Simulation summary

nickel digermanide in Fm3̄m | PBEsol | density of states within about 0.4 eV of the Fermi energy: 0.381 states/eV per atom
Ca5Zn2Sb in Fmmm | r2SCAN+SOC | density of states within about 0.4 eV of the Fermi energy: 0.823 states/eV per atom
Al₄N₂PAs in P3m1, Si_As defect, substitution level 1/4 | PBEsol | density of states within about 0.4 eV of the Fermi energy: 0.098 states/eV per atom
TaNbN₂ (tantalum niobium nitride) in P6̄2m, V_Ta⁰ defect (site 1 of 2), 36 atoms per supercell | HSE06 | density of states within about 0.4 eV of the Fermi energy: 0.128 states/eV per atom
SrCo6S8 in R-3, neutral Co vacancy, 30-atom cell | PBEsol (remark: doubtful: the average over energy may be far from the value at the Fermi level itself, and can even change the other way) | density of states within about 0.4 eV of the Fermi energy: 0.632 states/eV per atom
Pt in Fm-3m, Sn substituting for Pt, 1 in 27 | r2SCAN | density of states within about 0.4 eV of the Fermi energy: 1.283 states/eV per atom
TiWN₂ (titanium tungsten nitride) in P3m1, V_Ti⁰ defect (site 2 of 2), 32 atoms per supercell | PBEsol | density of states within about 0.4 eV of the Fermi energy: 0.504 states/eV per atom
Ti-Ga compound TiGa₂ in I4₁/amd | PBEsol | density of states within about 0.4 eV of the Fermi energy: 0.413 states/eV per atom